Computed values

formula & space group & theory & result \\
\hline
Mn22SiC6 & Fm-3m & r²SCAN & Mn 3d orbital occupancy per atom 5.7; E$_{F}$-referenced center of mass of the occupied Mn 3d partial DOS -2.88 eV; Si 3p orbital occupancy per atom 3.3; E$_{F}$-referenced center of mass of the occupied Si 3p partial DOS -4.38 eV; C 2p orbital occupancy per atom 3.5; E$_{F}$-referenced center of mass of the occupied C 2p partial DOS -5.32 eV \\
Zr$_{2}$Pd$_{4}$GaAl & P$\bar{3}$m1 & r²SCAN & Ga 4p orbital occupancy per atom 2.4; E$_{F}$-referenced center of mass of the occupied Ga 4p partial DOS -2.98 eV; Al 3p orbital occupancy per atom 2.3; E$_{F}$-referenced center of mass of the occupied Al 3p partial DOS -2.91 eV \\
Mn$_{2}$Au$_{6}$In & C2/m & r²SCAN & In 5p orbital occupancy per atom 2.6; E$_{F}$-referenced center of mass of the occupied In 5p partial DOS -4.04 eV \\
YbSr₂Na₃Sb₂As & No. 38 & r2SCAN+rVV10 & Yb 5d orbital occupancy per atom 1.5; Yb 4f orbital occupancy per atom 13.9; ytterbium 4f band centre (filled states only, valence band top at zero) -0.08 eV; Sb 5s orbital occupancy per atom 1.6; antimony 5s band centre (filled states only, valence band top at zero) -9.43 eV; Sb 5p orbital occupancy per atom 4.6 \\
CaAgZnSn$_{2}$ & I$\bar{4}$m2 & r²SCAN & Sn 5p orbital occupancy per atom 3.6; E$_{F}$-referenced center of mass of the occupied Sn 5p partial DOS -2.89 eV \\
HfTeS$_{4}$ & P2/m & r2SCAN+rVV10 & Hf 5d orbital occupancy per atom 2.6; Te 5s orbital occupancy per atom 2.0; tellurium 5s band centre (filled states only, valence band top at zero) -11.39 eV; Te 5p orbital occupancy per atom 2.9; S 3p orbital occupancy per atom 4.6; sulfur 3p band centre (filled states only, valence band top at zero) -2.83 eV \\
Ba$_{4}$YCo$_{3}$O$_{12}$ & Cm & r2SCAN+U & Ba 5p orbital occupancy per atom 5.9; barium 5p band centre (filled states only, valence band top at zero) -10.84 eV; Y 4d orbital occupancy per atom 1.4; yttrium 4d band centre (filled states only, valence band top at zero) -2.77 eV; Co 3d orbital occupancy per atom 6.9; cobalt 3d band centre (filled states only, valence band top at zero) -3.97 eV \\
HfTi$_{2}$As$_{2}$ & P4/mbm & r²SCAN & As 4p orbital occupancy per atom 3.7; E$_{F}$-referenced center of mass of the occupied As 4p partial DOS -4.40 eV \\
InBrCl$_{2}$ & P$\bar{1}$ & r2SCAN+rVV10 & In 5s orbital occupancy per atom 0.8; indium 5s band centre (filled states only, valence band top at zero) -5.61 eV; In 5p orbital occupancy per atom 1.4; Br 4p orbital occupancy per atom 5.3; bromine 4p band centre (filled states only, valence band top at zero) -1.01 eV; Cl 3p orbital occupancy per atom 5.4 \\
CaLa2Ag & Immm & r²SCAN & La 5d orbital occupancy per atom 2.6; E$_{F}$-referenced center of mass of the occupied La 5d partial DOS -0.88 eV; La 4f orbital occupancy per atom 0.1; E$_{F}$-referenced center of mass of the occupied La 4f partial DOS -0.67 eV; Ag 4d orbital occupancy per atom 9.8; E$_{F}$-referenced center of mass of the occupied Ag 4d partial DOS -4.95 eV \\
NiAuSn$_{6}$ & R$\bar{3}$ & r²SCAN & Ni 3d orbital occupancy per atom 8.9; E$_{F}$-referenced center of mass of the occupied Ni 3d partial DOS -2.17 eV; Au 5d orbital occupancy per atom 9.6; E$_{F}$-referenced center of mass of the occupied Au 5d partial DOS -4.97 eV; Sn 5s orbital occupancy per atom 1.6; E$_{F}$-referenced center of mass of the occupied Sn 5s partial DOS -6.86 eV \\
FeAl$_{5}$ & Pmma & r²SCAN & Fe 3d orbital occupancy per atom 7.2; E$_{F}$-referenced center of mass of the occupied Fe 3d partial DOS -1.79 eV; Al 3p orbital occupancy per atom 2.1; E$_{F}$-referenced center of mass of the occupied Al 3p partial DOS -4.16 eV \\
Ta$_{2}$NbWB$_{4}$ & Amm2 & r²SCAN & Ta 5d orbital occupancy per atom 3.9; E$_{F}$-referenced center of mass of the occupied Ta 5d partial DOS -3.75 eV; Nb 4d orbital occupancy per atom 4.2; E$_{F}$-referenced center of mass of the occupied Nb 4d partial DOS -3.50 eV; W 5d orbital occupancy per atom 4.9; E$_{F}$-referenced center of mass of the occupied W 5d partial DOS -3.84 eV \\
K$_{5}$Np$_{3}$O$_{12}$ & P$\bar{6}$2m & r2SCAN+U & K 3p orbital occupancy per atom 6.0; E$_{F}$-referenced center of mass of the occupied K 3p partial DOS -12.03 eV; Np 6d orbital occupancy per atom 1.7; E$_{F}$-referenced center of mass of the occupied Np 6d partial DOS -3.55 eV; Np 5f orbital occupancy per atom 3.6; E$_{F}$-referenced center of mass of the occupied Np 5f partial DOS -1.89 eV \\
TiRhIr2Al4 & R-3m & r²SCAN & Al 3p orbital occupancy per atom 2.1; E$_{F}$-referenced center of mass of the occupied Al 3p partial DOS -4.60 eV \\
LiUPuSe$_{4}$ & Imma & r2SCAN+rVV10 & U 6d orbital occupancy per atom 2.3; U 5f orbital occupancy per atom 2.9; E$_{F}$-referenced center of mass of the occupied U 5f partial DOS -1.22 eV; Pu 6d orbital occupancy per atom 2.0; Pu 5f orbital occupancy per atom 5.3; E$_{F}$-referenced center of mass of the occupied Pu 5f partial DOS -1.16 eV \\
SrCuScSe3 & Cmcm & r²SCAN & Cu 3d orbital occupancy per atom 9.7; copper 3d band centre (filled states only, valence band top at zero) -2.20 eV; Sc 3d orbital occupancy per atom 1.7; Se 4p orbital occupancy per atom 5.0; selenium 4p band centre (filled states only, valence band top at zero) -3.09 eV \\
CaGa$_{2}$Se$_{2}$S$_{2}$ & Cccm & r²SCAN & Ga 4s orbital occupancy per atom 1.0; gallium 4s band centre (filled states only, valence band top at zero) -6.95 eV; Ga 4p orbital occupancy per atom 1.7; Se 4p orbital occupancy per atom 4.7; selenium 4p band centre (filled states only, valence band top at zero) -1.97 eV; S 3p orbital occupancy per atom 4.8 \\
Rb$_{2}$MnNp$_{2}$S$_{6}$ & C2/m & r2SCAN+rVV10 & Rb 4p orbital occupancy per atom 6.0; rubidium 4p band centre (filled states only, valence band top at zero) -10.80 eV; Mn 3d orbital occupancy per atom 5.3; manganese 3d band centre (filled states only, valence band top at zero) -2.57 eV; Np 6d orbital occupancy per atom 2.3; Np 5f orbital occupancy per atom 3.9 \\
Pd3PtBi4 & Cm & r²SCAN & Bi 6p orbital occupancy per atom 3.0; E$_{F}$-referenced center of mass of the occupied Bi 6p partial DOS -3.58 eV \\
Sc$_{2}$MnGeC & P4/mmm & r²SCAN & Ge 4p orbital occupancy per atom 3.4; E$_{F}$-referenced center of mass of the occupied Ge 4p partial DOS -2.68 eV; C 2p orbital occupancy per atom 3.6; E$_{F}$-referenced center of mass of the occupied C 2p partial DOS -3.40 eV \\
SrMgRu$_{2}$Ge$_{2}$ & P4mm & r²SCAN & Ru 4d orbital occupancy per atom 7.7; E$_{F}$-referenced center of mass of the occupied Ru 4d partial DOS -2.07 eV; Ge 4s orbital occupancy per atom 1.5; E$_{F}$-referenced center of mass of the occupied Ge 4s partial DOS -8.87 eV; Ge 4p orbital occupancy per atom 3.1; E$_{F}$-referenced center of mass of the occupied Ge 4p partial DOS -3.03 eV \\
BiBr$_{2}$Cl & C2/m & r2SCAN+rVV10 & Bi 6s orbital occupancy per atom 2.0; bismuth 6s band centre (filled states only, valence band top at zero) -9.22 eV; Bi 6p orbital occupancy per atom 1.9; Br 4p orbital occupancy per atom 5.3; bromine 4p band centre (filled states only, valence band top at zero) -1.48 eV; Cl 3p orbital occupancy per atom 5.4 \\
Ca$_{3}$PdPt$_{8}$ & R$\bar{3}$m & r²SCAN & Pd 4d orbital occupancy per atom 9.3; E$_{F}$-referenced center of mass of the occupied Pd 4d partial DOS -3.15 eV; Pt 5d orbital occupancy per atom 9.1; E$_{F}$-referenced center of mass of the occupied Pt 5d partial DOS -3.27 eV \\
MgPd$_{7}$As$_{2}$Te$_{2}$ & I4/mmm & r²SCAN & Te 5s orbital occupancy per atom 1.8; E$_{F}$-referenced center of mass of the occupied Te 5s partial DOS -11.58 eV; Te 5p orbital occupancy per atom 4.1; E$_{F}$-referenced center of mass of the occupied Te 5p partial DOS -3.38 eV \\
Sr$_{2}$Ni$_{3}$Ge$_{5}$ & Ibam & r²SCAN & Ni 3d orbital occupancy per atom 8.9; E$_{F}$-referenced center of mass of the occupied Ni 3d partial DOS -1.98 eV; Ge 4s orbital occupancy per atom 1.5; E$_{F}$-referenced center of mass of the occupied Ge 4s partial DOS -8.63 eV; Ge 4p orbital occupancy per atom 3.1; E$_{F}$-referenced center of mass of the occupied Ge 4p partial DOS -3.17 eV \\
Tl$_{2}$MnSb$_{2}$Se$_{6}$ & C2/m & r2SCAN+rVV10 & Tl 6s orbital occupancy per atom 1.8; E$_{F}$-referenced center of mass of the occupied Tl 6s partial DOS -4.92 eV; Tl 6p orbital occupancy per atom 1.1; Mn 3d orbital occupancy per atom 5.3; E$_{F}$-referenced center of mass of the occupied Mn 3d partial DOS -3.25 eV; Sb 5s orbital occupancy per atom 1.9 \\
C12H14CuN4O4 & Fdd2 & r2SCAN+rVV10 & Cu 3d orbital occupancy per atom 9.3; copper 3d band centre (filled states only, valence band top at zero) -2.25 eV; C 2p orbital occupancy per atom 2.7; carbon 2p band centre (filled states only, valence band top at zero) -5.33 eV; O 2p orbital occupancy per atom 4.7; oxygen 2p band centre (filled states only, valence band top at zero) -3.49 eV \\
SrScP & P4/nmm & r2SCAN+rVV10 & Sc 3d orbital occupancy per atom 2.0; E$_{F}$-referenced center of mass of the occupied Sc 3d partial DOS -1.95 eV; P 3p orbital occupancy per atom 4.4; E$_{F}$-referenced center of mass of the occupied P 3p partial DOS -3.21 eV \\
NbAsPCl$_{13}$ & Cmc2$_{1}$ & r2SCAN+rVV10 & Nb 4d orbital occupancy per atom 3.4; As 4s orbital occupancy per atom 1.8; arsenic 4s band centre (filled states only, valence band top at zero) -8.97 eV; As 4p orbital occupancy per atom 2.3; P 3p orbital occupancy per atom 2.5; Cl 3p orbital occupancy per atom 5.3 \\
BaNiIrZn & R3m & r²SCAN & Zn 3d orbital occupancy per atom 10; E$_{F}$-referenced center of mass of the occupied Zn 3d partial DOS -7.47 eV \\
Pr3Si2O8Cl & C2/c & r²SCAN & Cl 3p orbital occupancy per atom 5.4; chlorine 3p band centre (filled states only, valence band top at zero) -1.53 eV \\